compound	symmetry	system	method	result
LuTbTe₂	No. 166	-	PET-OMat-S (machine-learned potential)	G_Hill 22.17 GPa; aggregate Young's modulus Y (VRH) 59.43 GPa; C11 89.75 GPa; C12 36.80 GPa; C13 57.91 GPa; C33 74.80 GPa
Li₂InHg	No. 225	at 2 GPa	PET-OMat-S (machine-learned potential)	G_Hill 23.47 GPa; aggregate Young's modulus Y (VRH) 59.50 GPa; C11 58.15 GPa; C12 34.88 GPa; C44 37.43 GPa; ν_VRH 0.267